We ran HSE06 ΔSCF on r2SCAN+rVV10 geometries on a surface Al atom (bonded to 3 N, and to Cl of the adsorbate; level with the adsorbate-free surface's top heavy atom; Al-N 1.78 to 1.90 Å, Al-adsorbate Cl 2.29 Å; one of 2 alike) beside intact adsorbed TaCl5 on clean AlN(101̄0) slab (adsorption density 1.08 nm⁻²) (remark: its lab check passed, but had no case like this; partly dissociated, with a bond stretched by over 18%; at best metastable, as a reacted form is lower) and found that its Al 2p3/2 BE shift from the substrate signal is 0.40 eV.
When a surface Al atom (bonded to 4 O; 2.4 Å below the adsorbate-free surface's top heavy atom) beside reacted ZrCl4 (split into Cl3Zr (on Al and O) and Cl (on Al)) on clean amorphous Al₂O₃ surface (adsorption density 0.90 nm⁻²) is calculated with HSE06 ΔSCF on r2SCAN+rVV10 geometries (remark: its lab check passed, but had no case like this; one small patch, and a learned potential made the glass; other products may be lower), the Al 2p3/2 BE shift from the substrate signal is 0.44 eV.